Calculated properties

Calculations on CoNi₃ (Cmmm, #65) (+1% equibiaxial strain in (001)) with GGA-PBEsol yield a lattice constant a of 4.942 Å, a lattice constant b of 7.029 Å, a lattice constant c of 2.423 Å, a density of 9.271 g/cm³, a mean distance to the nearest neighbour of 2.423 Å and a shortest distance from Co to its first shell of neighbours of 2.423 Å. When PbSe (cubic, Fm-3m) is measured, the density is 8.15 g/cm³. With GGA-PBEsol, we obtain for zinc-blende PbSe a density of 6.106 g/cm³, a mean distance to the nearest neighbour of 2.935 Å, a lattice constant a of 6.777 Å and a mean distance from the Pb site to its 4 nearest neighbours of 2.935 Å. Calculations on IrPtGeSi (P21/m) (-4.5% uniaxial strain along [010]) with GGA-PBEsol yield a density of states within about 0.2 eV of the Fermi level of 0.210 states/eV per atom, an energy relative to the unstrained cell of 18.98 meV/atom and a uniaxial stress, positive in tension of -8.313 GPa. Calculations on ZrAl (P4/mmm, #123) with GGA-PBEsol yield an elastic constant C13 of 83.81 GPa, an elastic constant C33 of 155.3 GPa, an elastic constant C44 of 101.8 GPa, a Poisson's ratio (Hill average) of 0.277, a longitudinal speed of sound in a polycrystal of 5.995 km/s and a transverse speed of sound in a polycrystal of 3.332 km/s. With GW (G₀W₀@PBE), we obtain for Al₂AsSb (P3m1, #156) a calculated smallest direct gap of 1.113 eV. Calculations on RuSi₂ (Fm-3m, #225) with SCAN yield a density of states within about 0.2 eV of the Fermi level of 0.702 states/eV per atom and a mean Fermi velocity of 5.892 10⁵ m/s. With PET-OMAD-S (machine-learned potential), we obtain for HfTi₂TaSi₄ (Pmmm, #47) a shear modulus (Hill average) of 34.33 GPa, a Young's modulus (Hill average) of 95.28 GPa, a Poisson's ratio (Hill average) of 0.388, a longitudinal speed of sound in a polycrystal of 4.929 km/s, a transverse speed of sound in a polycrystal of 2.111 km/s and an elastic Debye temperature of 286.1 K. With r²SCAN, we obtain for PtCdSeTe (P4/mmm) a density of states within about 0.2 eV of the Fermi level of 0.321 states/eV per atom. Calculations on YGe₂SbTe₅ (P3m1, #156) with rev-vdW-DF2 yield a hole mass (harmonic mean over directions) of 0.155 m_e. Calculations on a sheet of InS with r2SCAN+D4 yield an electron affinity of 4.49 eV. Calculations on CdS (I-4m2, #119) (same cell size and shape as MnS) with PET-OMat-S (machine-learned potential) (remark: doubtful) yield a highest zone-centre vibration of the computed cell of 336.5 cm⁻¹. Calculations on tetragonal BaTiO3 (P4mm) (+1.6% biaxial strain in the (110) plane, other dimensions held) with r²SCAN (remark: doubtful) yield a shortest distance from O to its first shell of neighbours of 1.824 Å and a longest distance from O to its first shell of neighbours of 2.323 Å. Calculations on NbCoAl (Amm2) (+0.5% uniaxial strain along [010]) with GGA-PBE yield a density of states within about 0.4 eV of the Fermi level of 0.941 states/eV per atom. When AlScO3 (perovskite, Pnma) is measured, the shear modulus is 140 GPa (isotropic aggregate value). Calculations on AlScO₃ (Pm-3m, #221) with revPBE yield a hole mass (harmonic mean over directions) of 0.658 m_e, a shear modulus (Hill average) of 124.5 GPa, a Young's modulus (Hill average) of 307.0 GPa, an elastic constant C11 of 363.8 GPa and an elastic constant C12 of 105.3 GPa. With GGA-PBE, we obtain for Fe₂CoAl (P4/mmm, #123) (remark: without LO-TO splitting) a top optical phonon of 356 cm-1. Calculations on Ti₂NbN₃ (Immm, #71) (+0.75% equibiaxial strain in (001)) with r²SCAN yield a volume of 10.0 Å³/atom.